First-principles data

r²SCAN predicts that the (103) surface of Mo2ThSi2C (space group #123) has an electron work function of 3.6 eV.

r2SCAN, quasi-harmonic to first order gives HgNaPO4 (space group #63) a r2SCAN-calculated average linear thermal expansivity at T = 300 K of 16.6 ppm/K, a mode-averaged Grüneisen parameter at 300 K calculated with the r²SCAN functional of 1.35, a constant-volume thermal pressure coefficient at 300 K from the r2SCAN functional of 3.18 MPa/K, a linear thermal expansion coefficient along the a axis at 300 K (r2SCAN) of 20.9 ppm/K, an axial thermal expansivity along b at T = 300 K from r²SCAN of 23.9 ppm/K and a coefficient of linear thermal expansion parallel to c at 300 K from DFT with the r2SCAN functional of 5.1 ppm/K.

G0W0@HSE06 predicts that the magnesium iron chromium oxide MgFe2Cr3O8 (space group #160) has a minimum spin-conserving direct band gap (HSE06+G0W0) of 2.50 eV, a CBM exchange splitting (G0W0, HSE06 starting point) of 0.00 eV, a bandgap from single-shot GW on top of HSE06 of 2.49 eV and a VBM spin splitting (G0W0, HSE06 starting point) of 0.00 eV.

r²SCAN gives the (001) surface of SrSi7P10 (space group #1) a surface energy of 0.7 J m-2.